When Hf at the Al position in wurtzite aluminium nitride (charge 0, spin 1/2, about Cs symmetry, nucleus: N with 3 Al at 1.87 to 1.90 Å and 1 Hf at 2.10 Å, 2.1 Å from the atom with the most spin) is calculated with r²SCAN on HSE06 geometries (remark: rough, as it's sensitive to the k-mesh; in a test radical the isotropic part was over 25% off the all-electron value), the isotropic ¹⁴N hfcc is 6.54 MHz and the nitrogen-14 anisotropic hyperfine parameter (A∥ − a)/2 is 1.34 MHz. We ran PBEsol on HSE06 geometries on Ca on Hf's site next to S on O's site in monoclinic HfO2 (space group P21/c) (charge +1, spin 1/2, on the O site with 3 Hf at a mean 2.08 Å, about C1 symmetry, nucleus: Hf with 6 O at 2.02 to 2.20 Å and 1 S at 2.50 Å, 2.5 Å from the atom with the most spin) (remark: this charge is never the stable one; the isotropic part lacks core polarization) and found that its Hf-177 isotropic HFCC is -8.27 MHz and its axial part (A∥ − A_iso)/2 of the ¹⁷⁷Hf hyperfine tensor is 0.74 MHz. When the reaction SiH3N(CH3)2* → SiH2N(CH3)2* + H* on Ni-terminated δ-Ni2Si(100) (b < a < c) with 22.9 Ni per nm² preadsorbed (periodic surface cell of 1.05 square nanometres) is calculated with optB88-vdW//rev-vdW-DF2 (remark: the same calculation in rev-vdW-DF2 missed its lab check on clean surfaces' barriers), the saddle-point energy with respect to the gaseous reactant is -2.48 eV and the change in apparent activation energy relative to the clean surface, both measured from the gas phase is -0.50 eV. When Re on Ti's site in tetragonal SrTiO3 (space group I4/mcm) (net spin 1 μB at charge +2 and 2 μB at charge +1) is calculated with HISS (remark: depends on the cell's size; may include a distortion of the host itself; such values missed their lab check), the structural relaxation energy of the q = +2 state from the atomic positions of the q = +1 state is 1.06 eV, the Huang–Rhys factor for lattice relaxation after the charge-state change +1 → +2, evaluated in charge state +2 is 17, the effective harmonic phonon energy of the q = +2 potential energy curve in the +2/+1 configuration coordinate diagram is 54 meV, the structural relaxation energy of the q = +1 state from the atomic positions of the q = +2 state is 1.05 eV, the Huang–Rhys factor for lattice relaxation after the charge-state change +2 → +1, evaluated in charge state +1 is 17 and the effective harmonic phonon energy of the q = +1 potential energy curve in the +2/+1 configuration coordinate diagram is 53 meV. We ran r²SCAN+rVV10 on the etch step F2(g) → F (on a further Ge and a further Ge) + F (on the site's neighbour Ge), with the surface's Ge-Ge parted (the first reaction of F2 near the Ge-Ge back bond of (*Ge)2(*GeH)GeF) on H/Ge(100)-(2×1) with H-Ge-Ge-H dimers (lateral cell size: 1.28 nm²) (remark: not checked against measurements) and found that its relative energy of the product (separated reactants = 0) is -4.72 eV. We ran r2SCAN on a Zn atom (bonded to 4 O; 3.51 Å from the defect) at an O vacancy with one H 3.6 Å away (charge -1; as H on metal; the missing O was bonded to 2 In and 1 Zn; the metals nearest to the vacant site are Zn at 1.4 Å, Ga at 1.5 Å, In at 2.4 Å, Zn at 2.9 Å and Zn at 3.5 Å) in amorphous phase of InGaZnO4 (3 K/ps quench) (remark: not checked against measurements; a learned potential made the glass; metals trap two of the electrons, and in HSE06 such forms are almost never as stable as charge +1; without the cell's charged background, about 0.2 eV higher per unit of positive charge; with the core hole its sign may differ) and found that its initial-state chemical shift of the Zn 1s binding energy from its mean in the defect-free film is 0.01 eV and its Zn 1s BE shift (initial state only, same atom, defective minus pristine) is -0.54 eV. When a surface Pt atom (bonded to 2 H and 9 Pt; 0.1 Å above the adsorbate-free surface's top heavy atom; one of 3 alike) beside reacted trisilylamine (split into H3NSi3 (on Pt) and 6 × H (on Pt)) on bare (111)-oriented platinum surface (adsorbed at a surface density of 0.94 × 10¹⁴ per cm²) is calculated with r²SCAN ΔSCF on r²SCAN+rVV10 geometries (remark: its lab check passed, but had no case like this; other products may be lower), the binding energy of the Pt 4f7/2 photoemission line (zero at the Fermi level, calibrated using one measured line) is 71.36 eV, the binding energy offset of the platinum 4f7/2 photoemission peak from the substrate's own peak is 0.30 eV, the initial-state Pt 4f7/2 chemical shift referenced to the substrate signal is -0.05 eV and the final-state contribution to the Pt 4f7/2 core-level shift relative to the substrate peak is 0.35 eV. When an isolated slab with 6 metal-atom layers built from bulk P21/c Hf0.5Zr0.5O2 in the (-111) orientation (Hf and Zr in alternate planes, with 2 H2O taken up on each face, doped with 1 Ge for Hf per 44 Å² cell, dopants in the middle layers) is calculated with r²SCAN+rVV10 (remark: not checked against measurements; sensitive to the arrangement of H; the k-mesh can miss a band edge), the ionisation potential at the surface with the higher vacuum level before doping is 6.54 eV, the IP at the lower-vacuum-level face (pre-doping) is 6.49 eV, the EA on the side with the higher vacuum level before dopant incorporation is 2.52 eV, the χ at the face whose vacuum level was lower before doping is 2.46 eV and the calculated bandgap (counting any surface states) is 4.0 eV. When WC (space group P-6m2) (WC-type structure, under a constant hydrostatic pressure of 4 GPa, in tension along [0001], other stresses relaxed, stress and strain counted from the hydrostatic state) is calculated with r2SCAN (remark: past the first instability in r2SCAN), the min. W-C distance at max. stress (neighbors defined at zero strain) is 2.42 Å and the maximum W–C bond length at peak stress (bonds as defined in the unstrained crystal) is 2.42 Å. When AlCl3 adsorbed on Al/Ni-terminated NiAl(110) precovered with 3.2 PF3 per nm² (0.94 nm² cell) is calculated with RPBE//rev-vdW-DF2 (remark: the same calculation in rev-vdW-DF2 missed its lab check on clean surfaces), the E_ads (negative if bound) is 0.36 eV and the E_ads − E_ads(clean surface), positive if weaker is 1.14 eV. We ran RPBE on r²SCAN geometries on Ir at the Al position in rhodium aluminide (space group Pm-3m) (chemical potentials bounded by the elemental phases or spontaneous vacancy formation, competing compounds not considered) (remark: not checked against measurements) and found that its Ir impurity formation energy in the Rh-rich limit, referenced to bulk Ir is 1.14 eV and its Ir impurity formation energy in the Al-rich limit, referenced to bulk Ir is 2.72 eV. When iridium(IV) oxide (space group P42/mnm) (rutile type, tensile loading in the [001] direction, transverse and shear stresses relaxed) is calculated with r2SCAN (remark: run without spin, though a magnetic state lies lower at the highest stress), the stiffness of the softest long-wavelength acoustic mode at a tensile strain of 10% is 24.5 GPa and the stiffness of the softest long-wavelength acoustic mode at a tensile strain of 12.5% is 23.5 GPa. We ran r²SCAN+rVV10 on monoclinic (P21/c) HfO2 with S on 3.12% of the anion sites (fully relaxed Hf32O62S2 supercell) (remark: not checked against measurements) and found that its arithmetic mean of the Voigt and Reuss bulk moduli is 188 GPa and its shear modulus (Voigt–Reuss–Hill average) is 104 GPa. We ran r2SCAN on Ca migration by the vacancy mechanism in RuSi (space group Pm-3m) (on Si's site, paired with a vacancy of Si, rich limits set by the pure elements or spontaneous vacancies, ignoring other compounds) (remark: this method missed its lab check; may not be converged with the cell's size; diffusion in real samples may be far faster) and found that its Q with thermal equilibrium vacancies (Ru-rich limit) is 2.70 eV and its Q with thermal equilibrium vacancies (Si-rich limit) is 2.97 eV. When Ti substituting for W at the coincidence interface of tetragonal WSi2(110) with Ti-terminated TiN(111) (1 solute per 0.71 nm², 4:9 surface unit cell match, twist angle 0.2°, TiN strain 1.2% and 0.4%) is calculated with RPBE (remark: not checked against measurements; an idealized interface, with no sites tried inside the TiN), the solute segregation energy to the energetically preferred site from a substitutional site in bulk WSi2 (negative if bound) is -0.02 eV. When the reaction Hf(NMe2)2* + F* + HNMe2(g) → Hf(NMe2)3* + HF(g) at a top Hf atom (originally bonded to 6 F; already out on the surface, 6.3 Å from its lattice site) on fluorinated (-111) facet of m-HfO2 carrying 18.3 F per square nanometre (rebuilt surface geometry, in-plane cell area 1.31 nm²) is calculated with HSE06-D3(BJ)//r²SCAN+rVV10 (remark: not checked against measurements; includes a rearrangement of the surface; the last uptake includes an O atom's return to its site; the surface has many rebuilt forms, and lower ones may exist; the surface is metastable, as it has a lower form), the ΔE_uptake of the ligand is 1.16 eV.